[r2SCAN] brezinaite (Cr3S4) [C2/m]: modulus of the electron spin polarization P(E_F) = 99 %
[r2SCAN] C15 HfV2 [Fd-3m]: modulus of the electron spin polarization P(E_F) = 0.0 %
[r2SCAN+rVV10] TaNbS4 [P-6m2] (remark: the magnetic order is undecided): modulus of the electron spin polarization P(E_F) = 18 %